Simulation summary

r²SCAN predicts that BaPbTi2O6 (#107) (remark: doubtful: the cell and its end members may not have kept one structure) has an excess enthalpy over a mechanical mixture of P4mm BaTiO3 and P4mm PbTiO3 of 3.562 meV per atom.